the gas-phase dissociative electron attachment e⁻ + SiFCl2 → SiCl2 + F⁻; r2SCAN-D4//ωB97X-D3(BJ) (remark: not checked against measurements); thermochemical threshold energy at 0 K 1.60 eV
polar orthorhombic (Pca21) Hf0.5Zr0.5O2 with Ce on 6.25% of the cation sites, (111) film at -2% biaxial strain, one quasi-random Hf15Zr15Ce2O64 cell, uniform polarization reversal with the polar and spacer layers swapping roles; DFT (LDA) (remark: not checked against measurements); switching barrier 30.4 meV per formula unit; energy of the reversed state relative to the start, with the dopants left in place -1.1 meV per formula unit; spontaneous polarization (half the charge switched along c) 56.0 μC/cm²
amorphous In-Ga-Zn-O (In:Ga:Zn = 1:4:1), O atom (bonded to 3 Ga; to 3 Ga and 1 Zn without the defect; 3.07 Å from the defect) at an O vacancy (charge +2; the missing O was bonded to 1 In and 2 Ga; nearest metals Ga at 2.4 Å, In at 2.5 Å, Ga at 2.9 Å, Ga at 2.9 Å and Ga at 3.3 Å); LAK on r2SCAN geometries (remark: such values missed their lab check; a learned potential made the glass); quadrupole coupling C_Q of ¹⁷O 4.40 MHz
unpassivated silicon (100) in the p(2×2) tilted-dimer structure, reacted SiH3Cl (split into SiH3 (on Si) and Cl (on Si)), surface coverage 0.85 nm⁻²; r2SCAN on r2SCAN+rVV10 geometries (remark: other products may be lower); shift of the vacuum level by the adsorbate (relative to the adsorbate-free surface) 0.01 eV
B1 MgO, hafnium replacing magnesium, charge state +2; DFT (PBEsol); distance from Hf to O (the 6 nearest O) 2.07 Å; stretching force constant between Hf and O (the 6 nearest O) 6.8 eV/Å²
reaction of adsorbed MoBr with adsorbed H to give adsorbed Mo and adsorbed HBr on the Si-terminated (110) surface of Mo₃Si; harmonic transition-state theory on RPBE//rev-vdW-DF2 (remark: only an estimate, as no saddle converged); log10 of the forward rate constant in s⁻¹ (200 °C, per site at unit coverages) -6.0; log10 of the forward rate constant in s⁻¹ (300 °C, per site at unit coverages) -2.4; log10 of the forward rate constant in s⁻¹ (400 °C, per site at unit coverages) 0.1; log10 of the backward rate constant in s⁻¹ (300 °C, per site at unit coverages) 13.1
T-phase (P42/nmc) Hf₀.₅Zr₀.₅O₂ (101) film with 5 layers of metal ions and vacuum on both sides, indices based on a 3.6 × 3.6 × 5.2 Å unit cell, alternating Hf/Zr layers, 1 extra O (peroxo) per 45 Å² on each side; r2SCAN+rVV10 (remark: not checked against measurements); change from the bulk in the spacing between cation layers 1 and 2 (counted from the surface, mean of both faces) -1.8 %; change from the bulk in the spacing between cation layers 2 and 3 (counted from the surface, mean of both faces) -0.2 %
bare m-ZrO₂(1̄11) surface, surface Zr atom (bonded to 6 O, and to F and C of the adsorbate; 1.2 Å below the adsorbate-free surface's top heavy atom) beside reacted hexafluorobutadiene (split into C4F4 (on O and Zr) and 2 × F (on Zr)), surface coverage 0.75 nm⁻²; HSE06 ΔSCF on r2SCAN+rVV10 geometries (remark: its lab check passed, but had no case like this; other products may be lower; less sure for a transition metal in a compound); core-level Zr 3d5/2 binding-energy shift (relative to the substrate's own line) 0.03 eV
gaseous IrMeCl, name: chloro(methyl)iridium; ωB97M-V//ωB97X-D3(BJ) (remark: a ground state's spin is unsure); ground-state spin multiplicity 2
wurtzite AlN in P6₃mc, hexagonal, nitrogen–nitrogen complex (Nᵢ–Nᵢ), lowest-energy configuration for each charge state; DFT (r2SCAN) (remark: not checked against measurements); lowest principal value of the elastic dipole (positive if it expands the crystal) (charge 0) 15.9 eV; middle principal value of the elastic dipole (positive if it expands the crystal) (charge 0) 19.6 eV; highest principal value of the elastic dipole (positive if it expands the crystal) (charge 0) 35.7 eV
Si–O bond cleavage in Si(OSiH₃)(OH)₂-OSiH₃ (a cluster model of SiO₂) by HF in aqueous solution, 6 added explicit waters, c(etchant) = 1 mol/L, along the associative path; r2SCAN-D4/SMD//B3LYP-D4 (remark: this method missed its lab check; in ωB97M-V/SMD it lies below a neighboring minimum, so is no barrier from that side); Gibbs energy of the third transition state relative to the separated reactants (Si-O breaks, 25 °C) 39.1 kJ/mol
2H polytype of WSe₂ (P63/mmc) with niobium replacing 12.5% of the tungsten (2.0×10²¹ dopant atoms per cm³), bulk layered material, ordered neutral dopants, lattice constants fixed at pristine r2SCAN+rVV10 values, SOC neglected; HSE06 on r2SCAN+rVV10 geometries (remark: this method missed its lab check); calculated change in the band gap on doping (between the host-like band edges) -0.173 eV
vacancy-compensated Mn-doped Pca2₁ HfO₂, Mn on 9.38% of cation sites and vacancies on 4.69% of O sites, stress-free, one Hf₂₉Mn₃O₆₁ SQS, monodomain, 1 = long axis, 3 = polarization direction with fluorite as the nonpolar reference; r2SCAN+rVV10 (remark: not checked against measurements; the polar phase is strongly distorted; uncertain, as one strain is very soft); piezoelectric constant d33 1.3 pm/V; piezoelectric constant d31 4.7 pm/V; piezoelectric constant d32 -1.9 pm/V; piezoelectric constant d15 2.1 pm/V; piezoelectric constant d24 13.0 pm/V
cuprite Cu₂O, potassium replacing copper, dopant-favourable growth limit, (Δμ_K, Δμ_Cu) = (-1.73, 0) eV with respect to the elements; r2SCAN with HSE06 band edges (remark: not converged with the cell's size; not checked against measurements); formation energy with Fermi level at valence band top (charge 0) 0.92 eV; formation energy with Fermi level in mid gap 0.92 eV
reaction [Ga(H₂O)₆]³⁺ + NO₃⁻ ⇌ [Ga(NO₃)(H₂O)₅]²⁺ + H₂O in aqueous solution, ligand, in any protonation state: nitrate; r2SCAN-D4/SMD//B3LYP-D4 with no outer waters (remark: the same calculation in ωB97M-V/SMD missed its lab check; the method's mean absolute error on like measurements is 8.8 log units); log10 of the binding constant at 25 °C 3.4
isolated neutral Sr–Tl diatomic system, lowest electronic state identified; scalar-relativistic r2SCAN; highest occupied orbital energy (2.4 Å apart) -3.58 eV; highest occupied orbital energy (2.6 Å apart) -3.35 eV; highest occupied orbital energy (2.8 Å apart) -3.17 eV; highest occupied orbital energy (3 Å apart) -3.33 eV
isolated Ru adatom on a pseudomorphic Ta monolayer on W(110); transition-state theory on RPBE with r2SCAN+rVV10's prefactor (remark: not checked against measurements; the added element's arrangement is assumed); rate per path of hopping in the easiest direction (25 °C) 3.1 s⁻¹; rate per path of hopping in the easiest direction (100 °C) 720 s⁻¹; rate per path of hopping in the easiest direction (250 °C) 360000 s⁻¹; rate per path of hopping in the easiest direction (400 °C) 1.1e+07 s⁻¹
transition state for Si(OCH₃)₃(CH₂CH₂CH₃) + HOSiH₂OSiH₂OH → Si(OCH₃)₂(CH₂CH₂CH₃)(OSiH₂OSiH₂OH) + CH₃OH in the gas phase, singlet path; second reactant: a molecular model of a pair of neighbouring silanols; surface modeled: silica; ωB97X-D3(BJ); magnitude of the imaginary frequency 724 cm-1; total Hirshfeld charge on the first reactant's atoms 0.17 e
hydroxylated (101) surface of α-cristobalite SiO₂, 4.9 OH nm⁻², all single silanols, reaction OH* + MeSO3H → O3SMe* + H2O (surface group's replacement), slab model with a 1.63 nm² lateral cell; r2SCAN+rVV10; length of the new Si-O bond in the product 1.67 Å
O₂ substituting for Se in freestanding single-layer GaSe; r2SCAN+rVV10 + spin-orbit coupling (remark: depends on the cell's size; such values missed their lab check); transition level above valence band (0/-1) 2.61 eV; transition level below conduction band (0/-1) -0.04 eV; transition level relative to the vacuum level (0/-1) -3.45 eV; transition level above valence band (-1/-2) 3.09 eV; transition level below conduction band (-1/-2) -0.52 eV; transition level relative to the vacuum level (-1/-2) -2.97 eV
solution-phase reaction HF + Ge(OH)₃(SiH₃) → GeF(OH)₃ + SiH₄ (solvent: water), solutes in molecular (undissociated) form, 1 M in pure water, implicit solvation only; LC-ωPBE-D3(BJ)/SMD//B3LYP-D4 (remark: checked against only a few measurements; the continuum hydrates HF too weakly); Gibbs energy of reaction at 25 °C -48.1 kJ/mol
dissociation of IrO₂F into IrO₂ and F in the gas phase; CCSD(T)//ωB97X-D3(BJ) (remark: not checked against measurements; some of this molecule's thresholds have a large triples correction); bond dissociation energy at 0 K 4.07 eV
CaNi2P2 in I4/mmm; hybrid DFT (HSE06) (remark: not checked against measurements); ballistic conductance per area (across the (001) plane) 0.635 ×10¹⁵ S/m²; ballistic conductance per area (across the (100) plane) 0.579 ×10¹⁵ S/m²; ballistic conductance per area (across the (110) plane) 0.568 ×10¹⁵ S/m²; ballistic conductance per area (across the (101) plane) 0.590 ×10¹⁵ S/m²; ballistic conductance per area (across the (111) plane) 0.572 ×10¹⁵ S/m²; ballistic conductance per area (mean over all planes) 0.600 ×10¹⁵ S/m²
O-O dimer formed by self-trapped holes (peroxide, defect charge +2) in an amorphous oxide with cation ratio In:Ga:Zn = 1:2:1, average of sites at the valence band top, EF set to the conduction band minimum, perfect film as the energy zero; hybrid DFT (HSE06) (remark: a learned potential made the glass; not checked against measurements, and a related check on crystals missed); formation energy (charge +2) 3.62 eV
Na₂Si₂O₅ (amorphous), reaction Si-O + H2O → Si-OH + H-O of one molecule with one Si-O bond, at one 1.67 Å bond picked for a low product, with the attacked Si bonded to 4 O, and the leaving O to 2 Si and 1 Na at angles of 92° and 150° to the bond, before the molecule comes; r2SCAN+rVV10 (remark: a learned potential made the glass); Bader charge of the attacked Si 3.20 e; Bader charge of the leaving O -1.66 e
pristine Rh(111), C atom (bonded to H and 2 O) of intact adsorbed HCOOH, surface coverage 1.01 nm⁻²; r2SCAN+rVV10 (remark: at best metastable, as a reacted form is lower); bond length C-H 1.09 Å; shortest bond length C-O 1.23 Å; longest bond length C-O 1.30 Å; height above the adsorbate-free surface's top heavy atom 3.1 Å
H/Si(110) surface, H-covered everywhere but the reaction site, reaction Si2H6(g) → SiH3* + SiH3* (dissociative adsorption) at two bonded surface atoms (bare Ge and bare Ge), slab model with a 1.25 nm² lateral cell; r2SCAN+rVV10 (remark: not checked against measurements); adsorption energy before reaction (negative if bound) -0.41 eV; reaction energy (from the separated reactants to the product) -2.08 eV
gaseous BO2⁺, triplet, cation of: boron dioxide; ωB97X-D3(BJ); harmonic wavenumber (mode 1 of 4 in ascending order) 349 cm-1; harmonic wavenumber (mode 2 of 4 in ascending order) 351 cm-1; harmonic wavenumber (mode 3 of 4 in ascending order) 968 cm-1; harmonic wavenumber (mode 4 of 4 in ascending order) 1716 cm-1
wurtzite AlN with 33.3% Y on the cation sublattice, (0001) film, -2% biaxial strain, one Al₃₂Y₁₆N₄₈ SQS; r2SCAN+rVV10; mean Born effective charge of Al (perpendicular to c) 2.60 e; mean Born effective charge of Al (along c) 2.71 e; mean Born effective charge of Y (perpendicular to c) 3.24 e; mean Born effective charge of Y (along c) 3.32 e; mean Born effective charge of N (perpendicular to c) -2.81 e; mean Born effective charge of N (along c) -2.91 e
bare Ru(0001), reaction Ru(tmm)(CO)3 → C7H5O3Ru* + H* (by C-H scission; Ru(tmm)(CO)3 = tricarbonyl(trimethylenemethane)ruthenium) at a full inhibitor layer of isopropanol (bound by iPrOH → C3H7O* + ½ H2; 3.8 per nm²), 1.57 nm² cell, gas at 10 Pa; transition-state theory on rev-vdW-DF2//r2SCAN+rVV10 (remark: not checked against measurements; with estimated vibrations); Arrhenius activation energy of the reaction from the adsorbed state (250 °C) 0.94 eV; log10 of the rate constant of the reaction from the adsorbed state in s⁻¹ (250 °C) 3.4; log10 of the reverse rate constant in s⁻¹ (250 °C) 5.7; log10 of the reaction probability per collision (250 °C) -11.7
clean Si(001)-2×1, strained by +3.0% in its plane, reaction Al (second layer) + Si (top layer) → Al (top layer) + Si (second layer) (direct exchange between the top two layers; the two bonded atoms swap places directly, with no adatom or vacancy to help), 2.51 nm² cell; r2SCAN+rVV10 (remark: not checked against measurements; a bare dimer is flat rather than buckled in some state; its electronic state is in doubt; on this stretched face a flat dimer may be lower); activation barrier (from an intermediate) 1.86 eV; reverse barrier 2.35 eV
gaseous GaMe2(NSi2H6), name: (disilylamido)dimethylgallium; PBE0-D3(BJ)//ωB97X-D3(BJ); vertical ionization energy 9.09 eV